formula & space group & case & method & remark & result \\
\hline
ScSe$_{2}$ & - & neutral selenium-site vacancy (4-fold site) in a sheet, 36 atoms per supercell & HISS & - & EA 3.99 eV \\
CoSeBr & C2/m & - & vdW-DF-cx+U & doubtful & electron effective mass m* 0.52 m_e \\